{"compound": "hexagonal dilithium peroxide(0001) slab", "method": "r2SCAN+rVV10", "γ_surf [J/m^2]": 1.12}
{"compound": "MgMn₂S₄(101) slab", "space_group": "No. 141", "method": "DFT-r2SCAN", "γ_surf [J/m^2]": 0.75}
{"compound": "RuIn₃(111) slab", "space_group": "No. 136", "method": "DFT-r2SCAN", "remark": "may be polar", "γ_surf [J/m^2]": 1.09}
{"compound": "Mn2Fe", "space_group": "I4/mmm", "system": "(001) surface", "method": "DFT-r2SCAN", "γ_surf [J/m^2]": 1.80}